Calculations on orthorhombic Nb2IrPtSi2 [Pmc2_1, orthorhombic] (1/1 SL) with DFT-HSE06 yield a DOS within ~0.4 eV of EF of 0.334 states/eV per atom.
With DFT-r2SCAN, we obtain for trigonal TiNb [P-3m1, trigonal] (2/2 SL) a DOS within ~0.4 eV of EF of 1.282 states/eV per atom.
Calculations on hexagonal CrMoP2 [P-6m2, hexagonal] (4/4 SL) with vdW-DF2 yield a DOS within ~0.4 eV of EF of 0.547 states/eV per atom.
Calculations on tetragonal BaPdRuGe2 [I-4m2, tetragonal] with DFT (LDA) yield a DOS within ~0.4 eV of EF of 0.384 states/eV per atom.
Calculations on tetragonal Y4CdPdAg2 [P4/nmm, tetragonal] (2/2 SL) with DFT-HSE06 yield a DOS within ~0.4 eV of EF of 0.497 states/eV per atom.
Calculations on orthorhombic BaMg2Pt [Cmcm, orthorhombic] with DFT-PBEsol yield a DOS within ~0.4 eV of EF of 0.546 states/eV per atom.
Calculations on rhombohedral CuSiAsTe [R3m, rhombohedral] with OFR2 yield a DOS within ~0.4 eV of EF of 0.292 states/eV per atom.
Calculations on tetragonal Nb2MoRu4Ag [P4/mmm, tetragonal] with rSCAN yield a DOS within ~0.4 eV of EF of 0.779 states/eV per atom.
Calculations on orthorhombic YPtSi2 [Cmcm, orthorhombic] with r²SCAN+rVV10 yield a DOS within ~0.4 eV of EF of 0.297 states/eV per atom.
With DFT-PBEsol, we obtain for tetragonal Ta2Zr2In2AlGa [P4mm, tetragonal] (2/2 SL) (remark: doubtful: differences from other cells or methods may come from unequal k-meshes, smearings or other settings) a DOS within ~0.4 eV of EF of 0.461 states/eV per atom.
Calculations on rhombohedral Ba2La4FeCo [R3m, rhombohedral] (1/1 SL) with r²SCAN+rVV10 yield a DOS within ~0.4 eV of EF of 1.054 states/eV per atom.
Calculations on MoSi2-type TaNi2 with vdW-DF3-opt2 yield a DOS within ~0.4 eV of EF of 0.496 states/eV per atom.